First-principles data

Formula & System & Theory & Remark & Nuclear quadrupole coupling constant C_Q of ⁶⁷Zn [MHz] \\
\hline
reduced-density amorphous InGaZnO$_4$ (ρ = 4.75 g cm⁻³) & Zn atom (bonded to 4 O; 3.67 Å from the defect) at interstitial H (charge -1; as H on metal; nearest metals Ga at 1.6 Å, Ga at 2.0 Å, Ga at 2.8 Å, Zn at 3.3 Å and In at 3.4 Å) & HSE06 on r2SCAN geometries & such values missed their lab check; a learned potential made the glass; usually not the lowest form at this charge & 31.8 \\